{"compound": "zincite (zinc oxide)", "system": "Ir replacing Zn (Ir_Zn), charge 0, spin 3/2, about C3v symmetry, nucleus: Zn with 4 O at 1.96 to 1.98 Å, 3.26 Å from the atom with the most spin, mean of 6 alike", "method": "DD-PBE0 on HSE06 geometries", "⁶⁷Zn quadrupolar coupling constant C_Q [MHz]": -3.22, "spin density integrated over the atom's Voronoi cell [electrons]": 0.008}